DFT results

NbRu2Zn [Fm-3m]
functional: PBEsol
E_f: -0.24 eV per atom